Simulation summary

According to GFN1-xTB (tight binding), Si3Ge5 (Cm) has an energy of mixing from Si and Ge in the P63/mmc structure of -44.29 meV/atom. At the TM level, Si7Ge (Cm) (remark: doubtful: it includes the strain energy of another functional's geometry) shows an energy of mixing from Si and Ge in the P63/mmc structure of 4.626 meV/atom. According to PET-OMat-S (machine-learned potential), SiGe7 (Cm) has an energy of mixing from Si and Ge in the P63/mmc structure of 10.05 meV/atom.